Simulation summary

| compound | case | functional | remark | ⁶⁹Ga principal hyperfine coupling constant (smallest in magnitude) [MHz] | middle principal value of A(⁶⁹Ga) by magnitude [MHz] | ⁶⁹Ga A-tensor eigenvalue of largest magnitude [MHz] |
|---|---|---|---|---|---|---|
| wurtzite gallium(III) nitride | technetium at the gallium position, charge +1, spin 1/2, about Cs symmetry, nucleus: Ga with 4 N at 1.94 to 1.97 Å, 3.28 Å from the atom with the most spin, mean of 2 alike | HSE06 | the isotropic part lacks core polarization | 4.26 | 5.20 | 9.26 |